Computed values

According to r2SCAN-D4/SMD//B3LYP-D4 with no outer waters, the reaction of [Ru(OH)4(H2O)2] with HF in water to give [RuF(OH)3(H2O)2] and H2O (remark: not checked against measurements, and ωB97M-V/SMD's mean absolute error on binding constants is 8.1 log units) has a log K at 25 °C of 7.9.
According to ωB97M-V/SMD//B3LYP-D4 with no outer waters and a literature proton hydration energy, the aqueous equilibrium [MoO3Cl]⁻ + Cl⁻ + H2O + H⁺ ⇌ [MoO2Cl2(OH)(H2O)]⁻ (remark: not checked against measurements, and ωB97M-V/SMD's mean absolute error on binding constants is 8.1 log units) has a log K at 25 °C of 0.1 and a Δ_rG° at 25 °C of -0.3 kJ/mol.
According to ωB97M-V/SMD//B3LYP-D4 with 12 explicit outer waters, ligand exchange between [SiF2(OH)3]⁻ and HF yielding [SiF3(OH)2]⁻ and H2O in aqueous solution (remark: not checked against measurements, and ωB97M-V/SMD's mean absolute error on binding constants is 1.8 log units) has a log K at 25 °C of 5.5 and a Δ_rG° at 25 °C of -31.6 kJ/mol.
At the DLPNO-CCSD(T)/CBS//B3LYP-D4 plus ωB97M-V/SMD solvation with no outer waters level, ligand exchange between [Sb(OH)4]⁻ and HF yielding [SbF(OH)3]⁻ and H2O in aqueous solution (remark: not checked against measurements, and ωB97M-V/SMD's mean absolute error on binding constants is 8.1 log units) shows a log K at 25 °C of 11.1.
At the r2SCAN-D4/SMD//B3LYP-D4 with no outer waters level, ligand exchange between [Ge(OH)5]⁻ and C4H6O6 yielding [Ge(C4H4O6)(OH)3(H2O)]⁻ and H2O in aqueous solution (ligand, in any protonation state: L-tartrate) (remark: not checked against measurements, and ωB97M-V/SMD's mean absolute error on binding constants is 8.1 log units) shows a log K at 25 °C of 9.6.
At the ωB97M-V/SMD//B3LYP-D4 with 12 explicit outer waters plus a DLPNO-CCSD(T) correction found without them level, ligand exchange between [CrO3(OH)]⁻ and HF yielding [CrO3F]⁻ and H2O in aqueous solution (remark: not checked against measurements, and ωB97M-V/SMD's mean absolute error on binding constants is 1.8 log units; a large T1 diagnostic) shows a log K at 25 °C of 0.9.
According to r2SCAN-D4/SMD//B3LYP-D4 with no outer waters, the aqueous equilibrium [AsO2(OH)2]⁻ + H3PO4 ⇌ [As(HPO4)(OH)4]⁻ (ligand, in any protonation state: phosphate) (remark: not checked against measurements, and ωB97M-V/SMD's mean absolute error on binding constants is 8.1 log units) has a log K at 25 °C of 2.5.
According to r2SCAN-D4/SMD//B3LYP-D4 with no outer waters, ligand exchange between [Si(C3H2O4)(OH)3]⁻ and C3H4O4 yielding [Si(C3H2O4)2(OH)(H2O)]⁻ and H2O in aqueous solution (ligand, in any protonation state: malonate) (remark: not checked against measurements, and ωB97M-V/SMD's mean absolute error on binding constants is 8.1 log units) has a log K at 25 °C of 0.0.
According to ωB97M-V/SMD//B3LYP-D4 with 12 explicit outer waters plus a DLPNO-CCSD(T) correction found without them, the aqueous equilibrium [TaF4(OH)2]⁻ + HF ⇌ [TaF5(OH)]⁻ + H2O (remark: not checked against measurements, and ωB97M-V/SMD's mean absolute error on binding constants is 1.8 log units) has a log K at 25 °C of 3.4.
According to r2SCAN-D4/SMD//B3LYP-D4 with 12 explicit outer waters, the formation of [Ge(C6H4O7)(OH)2(H2O)]²⁻ and 3 H2O from [Ge(OH)6]²⁻ and C6H8O7 in aqueous solution (ligand, in any protonation state: citrate) (remark: not checked against measurements, and ωB97M-V/SMD's mean absolute error on binding constants is 1.8 log units) has a log K at 25 °C of 14.0.
At the DLPNO-CCSD(T)/CBS//B3LYP-D4 plus ωB97M-V/SMD solvation with no outer waters level, the reaction of [NbO(OH)3(H2O)2] with NH2OH in water to give [NbO(NH2OH)(OH)3(H2O)] and H2O (ligand, in any protonation state: hydroxylamine) (remark: not checked against measurements, and ωB97M-V/SMD's mean absolute error on binding constants is 8.1 log units) shows a log K at 25 °C of 2.7.
According to LC-ωPBE-D3(BJ)/SMD//B3LYP-D4 with no outer waters, ligand exchange between [TaF(OH)5]⁻ and HF yielding [TaF2(OH)4]⁻ and H2O in aqueous solution (remark: not checked against measurements, and ωB97M-V/SMD's mean absolute error on binding constants is 8.1 log units) has a log K at 25 °C of 10.9.
At the PBE0-D3(BJ)/SMD//B3LYP-D4 with 12 explicit outer waters level, the aqueous equilibrium [TaO(OH)3(H2O)2] + NH3 ⇌ [TaO(NH3)(OH)3(H2O)] + H2O (remark: not checked against measurements, and ωB97M-V/SMD's mean absolute error on binding constants is 1.8 log units) shows a log K at 25 °C of 4.2.
According to r2SCAN-D4/SMD//B3LYP-D4 with 12 explicit outer waters, the ligand exchange [Sn(OH)4(H2O)2] + C5H8O2 → [Sn(C5H7O2)(OH)3(H2O)] + 2 H2O in water (ligand, in any protonation state: acetylacetonate) (remark: not checked against measurements, and ωB97M-V/SMD's mean absolute error on binding constants is 1.8 log units) has a log K at 25 °C of 6.1.
At the LC-ωPBE-D3(BJ)/SMD//B3LYP-D4 with no outer waters and a literature proton hydration energy level, the H⁺-consuming complexation of aqueous [Ti(OH)4(H2O)2] by H2NSO3⁻ yielding [Ti(H2NSO3)(OH)3(H2O)2] and H2O (ligand, in any protonation state: sulfamate) (remark: not checked against measurements, and ωB97M-V/SMD's mean absolute error on binding constants is 8.1 log units) shows a log K at 25 °C of 5.3.
At the ωB97M-V/SMD//B3LYP-D4 with no outer waters level, the reaction [WO2(HPO4)(OH)2(H2O)]²⁻ + H3PO4 ⇌ [WO2(HPO4)(H2PO4)(OH)(H2O)]²⁻ + H2O in aqueous solution (ligand, in any protonation state: phosphate) (remark: not checked against measurements, and ωB97M-V/SMD's mean absolute error on binding constants is 8.1 log units) shows a log K at 25 °C of 9.3 and a Δ_rG° at 25 °C of -53.0 kJ/mol.
According to PBE0-D3(BJ)/SMD//B3LYP-D4 with 12 explicit outer waters, the aqueous equilibrium [SbCl(OH)2] + Cl⁻ + H⁺ ⇌ [SbCl2(OH)(H2O)] (remark: not checked against measurements, and ωB97M-V/SMD's mean absolute error on binding constants is 1.8 log units) has a log K at 25 °C of 0.3.
At the ωB97M-V/SMD//B3LYP-D4 with 12 explicit outer waters level, the ligand exchange [Ti(OH)4(H2O)2] + C6H13NO4 → [Ti(C6H11NO4)(OH)2] + 4 H2O in water (ligand, in any protonation state: bicinate) (remark: not checked against measurements, and ωB97M-V/SMD's mean absolute error on binding constants is 1.8 log units) shows a log K at 25 °C of 11.9 and a Δ_rG° at 25 °C of -68.1 kJ/mol.
According to PBE0-D3(BJ)/SMD//B3LYP-D4 with no outer waters, ligand exchange between [NbF5(OH)]⁻ and HF yielding [NbF6]⁻ and H2O in aqueous solution (remark: not checked against measurements, and ωB97M-V/SMD's mean absolute error on binding constants is 8.1 log units) has a log K at 25 °C of 6.7.
According to ωB97M-V/SMD//B3LYP-D4 with 12 explicit outer waters, the reaction [SiO2(OH)2]²⁻ + C2H4O2 ⇌ [SiO2(C2H3O2)(OH)]²⁻ + H2O in aqueous solution (ligand, in any protonation state: acetate) (remark: not checked against measurements, and ωB97M-V/SMD's mean absolute error on binding constants is 1.8 log units) has a log K at 25 °C of 0.1 and a Δ_rG° at 25 °C of -0.6 kJ/mol.
At the r2SCAN-D4/SMD//B3LYP-D4 with 12 explicit outer waters level, the aqueous equilibrium [SiO(OH)3]⁻ + C6H5NO2 ⇌ [Si(C6H4NO2)(OH)4]⁻ (ligand, in any protonation state: picolinate) (remark: not checked against measurements, and ωB97M-V/SMD's mean absolute error on binding constants is 1.8 log units) shows a log K at 25 °C of -3.8.
At the ωB97M-V/SMD//B3LYP-D4 with no outer waters level, the formation of [Si(C2O4)2(OH)2]²⁻ and 2 H2O from [Si(C2O4)(OH)4]²⁻ and C2H2O4 in aqueous solution (ligand, in any protonation state: oxalate) (remark: not checked against measurements, and ωB97M-V/SMD's mean absolute error on binding constants is 8.1 log units) shows a log K at 25 °C of 18.6 and a Δ_rG° at 25 °C of -106.3 kJ/mol.
At the r2SCAN-D4/SMD//B3LYP-D4 with no outer waters level, the aqueous equilibrium [B(OH)4]⁻ + C6H6O2 ⇌ [B(C6H4O2)(OH)2]⁻ + 2 H2O (ligand, in any protonation state: catecholate) (remark: not checked against measurements, and ωB97M-V/SMD's mean absolute error on binding constants is 8.1 log units) shows a log K at 25 °C of 7.1.
According to r2SCAN-D4/SMD//B3LYP-D4 with 12 explicit outer waters, the reaction of [TaO(OH)3(H2O)2] with CH2O2 in water to give [Ta(CHO2)(OH)4(H2O)] and H2O (ligand, in any protonation state: formate) (remark: not checked against measurements, and ωB97M-V/SMD's mean absolute error on binding constants is 1.8 log units) has a log K at 25 °C of 4.0.
At the ωB97M-V/SMD//B3LYP-D4 with 12 explicit outer waters plus a DLPNO-CCSD(T) correction found without them level, the H⁺-consuming complexation of aqueous [NbO(OH)3(H2O)2] by HSO4⁻ yielding [Nb(SO4)(OH)3(H2O)2] and H2O (ligand, in any protonation state: sulfate) (remark: not checked against measurements, and ωB97M-V/SMD's mean absolute error on binding constants is 1.8 log units) shows a log K at 25 °C of 0.7.
At the ωB97M-V/SMD//B3LYP-D4 with 12 explicit outer waters level, the reaction of [Hf(OH)4(H2O)2] with C2H5NO2 in water to give [Hf(C2H5NO2)(OH)4(H2O)] and H2O (ligand, in any protonation state: glycinate) (remark: not checked against measurements, and ωB97M-V/SMD's mean absolute error on binding constants is 1.8 log units) shows a log K at 25 °C of 1.8 and a Δ_rG° at 25 °C of -10.4 kJ/mol.
According to PBE0-D3(BJ)/SMD//B3LYP-D4 with 12 explicit outer waters, the complexation of [TiCl3(OH)(H2O)2] by Cl⁻ in water that consumes H⁺ and yields [TiCl4(H2O)2] plus H2O (remark: not checked against measurements, and ωB97M-V/SMD's mean absolute error on binding constants is 1.8 log units) has a log K at 25 °C of -7.4.
According to ωB97M-V/SMD//B3LYP-D4 with no outer waters, [TiO(H2O)5]^2+ + HF <=> [TiF(OH)(H2O)4]^2+ + H2O (aqueous) (remark: not checked against measurements, and ωB97M-V/SMD's mean absolute error on binding constants is 8.1 log units) has a log K at 25 °C of 3.7 and a Δ_rG° at 25 °C of -21.1 kJ/mol.
At the ωB97M-V/SMD//B3LYP-D4 with 12 explicit outer waters level, the reaction of [MoO2F2(H2O)2] with HF in water to give [MoOF3(OH)(H2O)] and H2O (remark: not checked against measurements, and ωB97M-V/SMD's mean absolute error on binding constants is 1.8 log units; a species often fell apart among outer waters) shows a log K at 25 °C of -8.0 and a Δ_rG° at 25 °C of 45.8 kJ/mol.
At the PBE0-D3(BJ)/SMD//B3LYP-D4 with no outer waters level, ligand exchange between [MoF5(OH)]⁻ and HF yielding [MoF6]⁻ and H2O in aqueous solution (remark: not checked against measurements, and ωB97M-V/SMD's mean absolute error on binding constants is 8.1 log units) shows a log K at 25 °C of 3.4.
At the DLPNO-CCSD(T)/CBS//B3LYP-D4 plus ωB97M-V/SMD solvation with no outer waters level, the ligand exchange [TaO(OH)3(H2O)2] + C4H7NO4 → [Ta(C4H5NO4)(OH)3] + 3 H2O in water (ligand, in any protonation state: L-aspartate) (remark: not checked against measurements, and ωB97M-V/SMD's mean absolute error on binding constants is 8.1 log units) shows a log K at 25 °C of 7.2.
According to PBE0-D3(BJ)/SMD//B3LYP-D4 with no outer waters, the reaction of [Si(OH)4] with C2H4O3 in water to give [Si(C2H2O3)(OH)2(H2O)] and H2O (ligand, in any protonation state: glycolate) (remark: not checked against measurements, and ωB97M-V/SMD's mean absolute error on binding constants is 8.1 log units) has a log K at 25 °C of -4.7.